DFT results

Task: estimate the transition-state theory on r²SCAN+rVV10 result for the reaction aniline → NHPh* + H* (by N-H scission) on clean ruthenium (10-10) surface (at a gas pressure of 10 Pa, in a 0.92 nm² simulation cell) (remark: this method missed its lab check on sticking probabilities; r2SCAN+rVV10's magnetism here may be an artefact; with estimated vibrations).
Answer: log10 of the first-order pre-exponential factor for reaction of the adsorbed species in s⁻¹ at 250 °C 13.1 and common logarithm of the forward reaction rate coefficient (per second, from the adsorbed state) at 250 °C 5.3

Q: What does transition-state theory on r²SCAN+rVV10 give for the reaction Ru(tmm)(CO)3 → Ru(tmm)(CO)2* + CO* (Ru(tmm)(CO)3 = tricarbonyl(trimethylenemethane)ruthenium) at a full inhibitor layer of butylphosphonic acid (bound by BuPO3H2 → PC4H10O3* + ½ H2; 5.6 per nm²) on clean TiN (100) facet (at a gas pressure of 10 Pa, in a 1.78 nm² simulation cell) (remark: not checked against measurements; a surface atom is drawn up, over an unknown barrier; from a constrained structure, not a true saddle; its electronic state is in doubt; with estimated vibrations)?
A: The log10 of the first-order pre-exponential factor for reaction of the adsorbed species in s⁻¹ at 250 °C is 11.3 and the common logarithm of the forward reaction rate coefficient (per second, from the adsorbed state) at 250 °C is -89.0.

Q: What does transition-state theory on r²SCAN+rVV10 give for the reaction [C6H4N3]* + Ru(tmm)(CO)3 → [C6H4N3]Ru(tmm)(CO)2* + CO (Ru(tmm)(CO)3 = tricarbonyl(trimethylenemethane)ruthenium) at a full inhibitor layer of benzotriazole (bound by benzotriazole → C6H4N3* + ½ H2; 4.7 per nm²) on bare Cu(111) (1.48 nm² cell, gas at 10 Pa) (remark: not checked against measurements; from a constrained structure, not a true saddle; with estimated vibrations)?
A: The log10 of the first-order pre-exponential factor for reaction of the adsorbed species in s⁻¹ at 250 °C is 13.0 and the common logarithm of the forward reaction rate coefficient (per second, from the adsorbed state) at 250 °C is -28.8.

Task: estimate the transition-state theory on r²SCAN+rVV10 result for the reaction Mo(CO)6 → Mo(CO)5* + CO at a full inhibitor layer of methanethiol (bound by MeSH + OH* → CH3S* + H2O; 4.5 per nm²) on amorphous Al2O3 with 7.2 OH per 100 Å² of surface (at a gas pressure of 10 Pa, in a 1.11 nm² simulation cell) (remark: not checked against measurements; from a constrained structure, not a true saddle; one patch of a glass that a learned potential made; the slab has a lower form; with estimated vibrations).
Answer: log10 of the first-order pre-exponential factor for reaction of the adsorbed species in s⁻¹ at 250 °C 12.9 and common logarithm of the forward reaction rate coefficient (per second, from the adsorbed state) at 250 °C -14.9

Q: What does transition-state theory on r²SCAN+rVV10 give for the reaction O-H* + Ru(tmm)(CO)3 → O-Ru(CO)3(tmm·H)* (Ru(tmm)(CO)3 = tricarbonyl(trimethylenemethane)ruthenium) at a full inhibitor layer of butanoic acid (bound by nPrCOOH + OH* → C4H7O2* + H2O; 3.4 per nm²) on amorphous SiO2 with 4.1 OH per 100 Å² of surface (at a gas pressure of 10 Pa, in a 1.45 nm² simulation cell) (remark: not checked against measurements; an unconfirmed saddle; one patch of a glass that a learned potential made; the slab has a lower form; with estimated vibrations)?
A: The log10 of the first-order pre-exponential factor for reaction of the adsorbed species in s⁻¹ at 250 °C is 11.9 and the common logarithm of the forward reaction rate coefficient (per second, from the adsorbed state) at 250 °C is -5.6.

Q: What does transition-state theory on r²SCAN+rVV10 give for the reaction Mo(NtBu)2(NMe2)2 → Mo(NtBu)(NMe2)2* + NtBu* (Mo(NtBu)2(NMe2)2 = bis(tert-butylimido)bis(dimethylamido)molybdenum) at a full inhibitor layer of 3-hexyne (bound by hexyne → C6H9* + ½ H2; 3.4 per nm²) on clean tungsten (110) surface (at a gas pressure of 10 Pa, in a 1.48 nm² simulation cell) (remark: not checked against measurements; from a constrained structure, not a true saddle; its electronic state is in doubt; with estimated vibrations)?
A: The log10 of the first-order pre-exponential factor for reaction of the adsorbed species in s⁻¹ at 250 °C is 9.2 and the common logarithm of the forward reaction rate coefficient (per second, from the adsorbed state) at 250 °C is -64.2.

Task: estimate the transition-state theory on r²SCAN+rVV10 result for the reaction Ru(EtCp)2 → Ru(EtCp)* + EtCp* (Ru(EtCp)2 = bis(ethylcyclopentadienyl)ruthenium) at a full inhibitor layer of bis(dimethylamino)dimethylsilane (bound by SiMe2(NMe2)2 → SiC6H17N2* + ½ H2; 2.0 per nm²) on bare Mo(110) (1.54 nm² cell, gas at 10 Pa) (remark: not checked against measurements; from a constrained structure, not a true saddle; the inhibitors move aside, over an unknown barrier; with estimated vibrations).
Answer: log10 of the first-order pre-exponential factor for reaction of the adsorbed species in s⁻¹ at 250 °C 12.9 and common logarithm of the forward reaction rate coefficient (per second, from the adsorbed state) at 250 °C 2.3

Q: What does transition-state theory on r²SCAN+rVV10 give for the reaction [C5H7O2]* + Ru(EtCp)2 → EtCp* + [C5H7O2]Ru(EtCp) (Ru(EtCp)2 = bis(ethylcyclopentadienyl)ruthenium) at a full inhibitor layer of acetylacetone (enol) (bound by Hacac + NH2* → C5H7O2* + NH3; 3.4 per nm²) on amorphous Si3N4 surface with 4.3 NH2 nm⁻² and 4.3 NH nm⁻² (at a gas pressure of 10 Pa, in a 1.16 nm² simulation cell) (remark: not checked against measurements; from a constrained structure, not a true saddle; its edge-sharing tetrahedra may be unusually reactive; one patch of a glass that a learned potential made; the slab has a lower form; with estimated vibrations)?
A: The log10 of the first-order pre-exponential factor for reaction of the adsorbed species in s⁻¹ at 250 °C is 12.9 and the common logarithm of the forward reaction rate coefficient (per second, from the adsorbed state) at 250 °C is -60.9.

Task: estimate the transition-state theory on r²SCAN+rVV10 result for the reaction Si-H* + PH2(tBu) → Si-PH(tBu)* + H2 (PH2(tBu) = (tert-butyl)phosphine) on Si(100)-(2×1), with one H on each dimer atom (1.18 nm² cell, gas at 10 Pa) (remark: this method missed its lab check on sticking probabilities; with estimated vibrations).
Answer: log10 of the first-order pre-exponential factor for reaction of the adsorbed species in s⁻¹ at 250 °C 12.1 and common logarithm of the forward reaction rate coefficient (per second, from the adsorbed state) at 250 °C -5.0

Q: What does transition-state theory on r²SCAN+rVV10 give for the reaction O-[C6H11]* + Ru(EtCp)2 → O-Ru(EtCp)* + [C6H11]EtCp (Ru(EtCp)2 = bis(ethylcyclopentadienyl)ruthenium) at a full inhibitor layer of 3-hexyne (bound by hexyne + H* → C6H11*; 2.5 per nm²), less one molecule per cell, on amorphous HfO2 with 6.7 OH per 100 Å² of surface (at a gas pressure of 10 Pa, in a 1.19 nm² simulation cell) (remark: not checked against measurements; crowded by its periodic images; one patch of a glass that a learned potential made; with estimated vibrations)?
A: The log10 of the first-order pre-exponential factor for reaction of the adsorbed species in s⁻¹ at 250 °C is 12.5 and the common logarithm of the forward reaction rate coefficient (per second, from the adsorbed state) at 250 °C is -20.1.

Q: What does transition-state theory on r²SCAN+rVV10 give for the reaction [C5H7O2]* + Ru(tmm)(CO)3 → [C5H7O2]Ru(tmm)(CO)2* + CO (Ru(tmm)(CO)3 = tricarbonyl(trimethylenemethane)ruthenium) at a full inhibitor layer of acetylacetone (enol) (bound by Hacac + OH* → C5H7O2* + H2O; 2.8 per nm²) on native oxide of Co metal (wurtzite CoO(0001) model, 5.7 bridging OH groups per nm²) (at a gas pressure of 10 Pa, in a 1.40 nm² simulation cell) (remark: not checked against measurements; from a constrained structure, not a true saddle; other bonds change too; with estimated vibrations)?
A: The log10 of the first-order pre-exponential factor for reaction of the adsorbed species in s⁻¹ at 250 °C is 13.0 and the common logarithm of the forward reaction rate coefficient (per second, from the adsorbed state) at 250 °C is -30.9.

Task: estimate the transition-state theory on r²SCAN+rVV10 result for the reaction Ru(EtCp)(NC4H4) → Ru(NC4H4)* + EtCp* (Ru(EtCp)(NC4H4) = (ethylcyclopentadienyl)(pyrrolyl)ruthenium) on Cu native-oxide surrogate, Cu2O(100) with 5.6 bridging OH per square nanometer (at a gas pressure of 10 Pa, in a 1.43 nm² simulation cell) (remark: this method missed its lab check on sticking probabilities; with estimated vibrations).
Answer: log10 of the first-order pre-exponential factor for reaction of the adsorbed species in s⁻¹ at 250 °C 12.7 and common logarithm of the forward reaction rate coefficient (per second, from the adsorbed state) at 250 °C -19.8